First-principles data

The point defect Hg_Tl in monoclinic TlCs2As in P2_1/m, No. 11 (12.5% Hg doping) was studied in r2SCAN, where its a equals 8.264 Å, its b-axis lattice constant equals 5.077 Å, its cell length c equals 8.517 Å, its mean dopant–neighbour distance over the 3 closest atoms equals 2.951 Å and its ΔV_atom/V_atom equals -0.009 %. Within r2SCAN, the point defect Pb_In (10-fold site) in orthorhombic In2La3Ba in Pmc2_1, No. 26 (substitution level 1/8) is found to have an a of 5.700 Å, a b-axis lattice constant of 10.03 Å, a cell length c of 7.296 Å, a mean dopant–neighbour distance over the 10 closest atoms of 3.630 Å and a ΔV_atom/V_atom of -0.191 %. Within r2SCAN, LaAuGe in P63/mmc is found to have an a of 4.479 Å, a cell length c of 8.293 Å, a mass per unit volume of 9.416 g/cm³, an average distance from each atom to its closest neighbor of 2.829 Å and an average bond length from La to its 12 closest atoms of 3.314 Å. tetragonal Co4CaP2 in P4_2/mnm, No. 136 was studied in r2SCAN, where its a equals 7.031 Å and its cell length c equals 3.471 Å. Within HSE06, orthorhombic Na2CsH2F in Immm, No. 71 is found to have an a of 4.125 Å, a b-axis lattice constant of 4.637 Å, a cell length c of 11.87 Å, a mass per unit volume of 2.923 g/cm³, an average distance from each atom to its closest neighbor of 2.408 Å and a shortest interatomic contact of 2.233 Å. Within r2SCAN, Mg2Cd3Te5 in Cm is found to have an a of 15.30 Å, a b-axis lattice constant of 4.618 Å and a cell length c of 11.28 Å. Se substituting for O in trigonal silver fulminate (AgNCO) in R-3 (1 in 6) was studied in r2SCAN, where its a equals 15.58 Å, its cell length c equals 5.784 Å, its average distance from the dopant atom to the nearest neighboring atom equals 1.789 Å and its ΔV_atom/V_atom equals 5.108 %. Within r2SCAN, rhombohedral metallic rhodium in R-3m, No. 166 is found to have an a of 2.690 Å, a cell length c of 19.75 Å, a mass per unit volume of 12.43 g/cm³, an average distance from each atom to its closest neighbor of 2.678 Å and a shortest interatomic contact of 2.678 Å. In the lab, Rh (fcc, Fm-3m) shows a density of 12.39 g/cm³ (293 K). rhombohedral AlZn3ScO6 in R3m, No. 160 was studied in r2SCAN, where its a equals 3.215 Å and its cell length c equals 41.12 Å. The point defect Be_Al in 211 MAX phase AlNb2C (substitution level 1/8) was studied in r2SCAN, where its a equals 3.101 Å, its cell length c equals 13.87 Å, its mean dopant–neighbour distance over the 12 closest atoms equals 2.960 Å and its ΔV_atom/V_atom equals -0.799 %. hexagonal Ga4Zr5 in P6_3/mcm, No. 193 was studied in r2SCAN, where its a equals 8.386 Å and its cell length c equals 5.740 Å. Measurements on it find a = 8.35, c = 5.757 Å (Ti5Ga4 type). The point defect Sc_Ti in trigonal Sn2TiS2Se4 in P-3m1, No. 164 (substitution level 1/4) was studied in r2SCAN+D3(BJ), where its a equals 3.708 Å, its cell length c equals 18.09 Å, its mean dopant–neighbour distance over the 6 closest atoms equals 2.669 Å and its ΔV_atom/V_atom equals 0.284 %. Within r2SCAN, Sn substituting for In in Ca8PtIn2 in P-1 (1 in 6) is found to have an a of 5.395 Å, a b-axis lattice constant of 7.213 Å, a cell length c of 9.763 Å, a mean dopant–neighbour distance over the 9 closest atoms of 3.364 Å and a ΔV_atom/V_atom of -0.345 %. Within HSE06, the point defect H_O (3-fold site) in monoclinic YSeO3F in P2_1/c, No. 14 (substitution level 1/12) is found to have an a of 6.608 Å, a b-axis lattice constant of 7.013 Å, a cell length c of 7.213 Å, an average distance from the dopant atom to the nearest neighboring atom of 2.223 Å and a ΔV_atom/V_atom of 0.973 %. Ag substituting for Fe in fcc Fe in Fm-3m (1 in 27) was studied in r2SCAN, where its a equals 3.672 Å, its mean dopant–neighbour distance over the 12 closest atoms equals 2.620 Å and its ΔV_atom/V_atom equals 1.514 %. Within r2SCAN+D3(BJ), the point defect P_Se (site 1 of 2) in epsilon-indium(II) selenide in P-6m2, No. 187 (substitution level 1/16) is found to have an a of 4.042 Å, a cell length c of 16.50 Å, a mean dopant–neighbour distance over the 3 closest atoms of 2.505 Å and a ΔV_atom/V_atom of -1.327 %. The point defect Zn_Ga (site 2 of 3) in orthorhombic AlGa6Sb7 in Imm2, No. 44 (substitution level 1/12) was studied in r2SCAN, where its a equals 4.332 Å, its b-axis lattice constant equals 30.42 Å, its cell length c equals 6.120 Å, its mean dopant–neighbour distance over the 4 closest atoms equals 2.619 Å and its ΔV_atom/V_atom equals -0.388 %. The point defect Cl_Se (next to 4 Cd) in monoclinic Zn3Cd3Se2Te4 in Pm, No. 6 (substitution level 1/4) was studied in r2SCAN, where its a equals 7.581 Å, its b-axis lattice constant equals 4.407 Å, its cell length c equals 10.81 Å, its mean dopant–neighbour distance over the 4 closest atoms equals 2.770 Å and its ΔV_atom/V_atom equals 1.397 %. orthorhombic Al2SrSe2Te2 in Cccm, No. 66 was studied in r2SCAN, where its a equals 6.517 Å, its b-axis lattice constant equals 11.63 Å and its cell length c equals 11.39 Å. Within r2SCAN, the point defect Be_Cu in chalcopyrite-type CuPN2 (substitution level 1/8) is found to have an a of 4.415 Å, a cell length c of 7.714 Å, a mean dopant–neighbour distance over the 4 closest atoms of 1.891 Å and a ΔV_atom/V_atom of -1.764 %. Within r2SCAN, the point defect Mo_Cu in chalcopyrite copper indium ditelluride (substitution level 1/8) is found to have an a of 6.279 Å, a cell length c of 12.52 Å, a mean dopant–neighbour distance over the 4 closest atoms of 2.609 Å and a ΔV_atom/V_atom of 1.842 %. monoclinic B7P4AsSb2 in Cm, No. 8 was studied in r2SCAN, where its a equals 14.77 Å, its b-axis lattice constant equals 3.369 Å and its cell length c equals 8.269 Å. Within r2SCAN, orthorhombic CoSc2As in Amm2, No. 38 is found to have an a of 3.885 Å, a b-axis lattice constant of 3.595 Å, a cell length c of 9.921 Å, a mass per unit volume of 5.364 g/cm³, an average distance from each atom to its closest neighbor of 2.594 Å and a shortest interatomic contact of 2.486 Å. The point defect Ta_Hf (site 2 of 4) in tetragonal ordered Hf4.5Ti0.5In in P4/mmm, No. 123 (substitution level 1/18) was studied in r2SCAN, where its a equals 4.391 Å, its cell length c equals 13.24 Å, its mean dopant–neighbour distance over the 12 closest atoms equals 3.089 Å and its ΔV_atom/V_atom equals -0.820 %. Ga substituting for Si in FeSi in Pm-3m (1 in 16) was studied in r2SCAN, where its a equals 2.732 Å, its mean dopant–neighbour distance over the 8 closest atoms equals 2.409 Å and its ΔV_atom/V_atom equals 0.548 %. Within PBEsol, the point defect As_Se (next to 2 Pb and 4 Sn) in triclinic SnPbSe2 in P-1, No. 2 (substitution level 1/12) is found to have an a of 4.244 Å, a b-axis lattice constant of 7.298 Å, a cell length c of 11.24 Å, a mean dopant–neighbour distance over the 6 closest atoms of 2.911 Å and a ΔV_atom/V_atom of -0.910 %. Within r2SCAN, monoclinic Sc6GeTe5 in C2/m, No. 12 is found to have an a of 7.155 Å, a b-axis lattice constant of 12.40 Å, a cell length c of 7.154 Å, a mass per unit volume of 5.442 g/cm³, an average distance from each atom to its closest neighbor of 2.773 Å and an angle between the a and c axes of the conventional cell of 109.5 °. Within r2SCAN, the point defect Mg_Y in perovskite TiYO3 in Pnma, No. 62 (substitution level 1/8) is found to have an a of 5.621 Å, a b-axis lattice constant of 7.609 Å, a cell length c of 5.299 Å, a mean dopant–neighbour distance over the 8 closest atoms of 2.463 Å and a ΔV_atom/V_atom of -1.483 %. Hf substituting for Sc in LaScTiIr2 in I-4m2 (1 in 5) was studied in r2SCAN, where its a equals 4.314 Å, its cell length c equals 11.31 Å, its mean dopant–neighbour distance over the 4 closest atoms equals 2.598 Å and its ΔV_atom/V_atom equals 0.357 %. Within r2SCAN, As substituting for S (10-fold site) in Sr2Sb2O2S3 in C2/m (1 in 9) is found to have an a of 13.02 Å, a b-axis lattice constant of 3.906 Å, a cell length c of 9.562 Å, a mean dopant–neighbour distance over the 10 closest atoms of 3.129 Å and a ΔV_atom/V_atom of 1.321 %. The point defect In_Mg in orthorhombic Au2Sc3Mg in Pmc2_1, No. 26 (substitution level 1/4) was studied in r2SCAN, where its a equals 4.658 Å, its b-axis lattice constant equals 8.418 Å, its cell length c equals 6.377 Å, its mean dopant–neighbour distance over the 13 closest atoms equals 3.199 Å and its ΔV_atom/V_atom equals 0.042 %. The point defect Al_Ge in monoclinic GeSi5 in Pm, No. 6 (substitution level 1/8) was studied in r2SCAN, where its a equals 3.853 Å, its b-axis lattice constant equals 6.382 Å, its cell length c equals 10.23 Å, its mean dopant–neighbour distance over the 4 closest atoms equals 2.429 Å and its ΔV_atom/V_atom equals 0.246 %.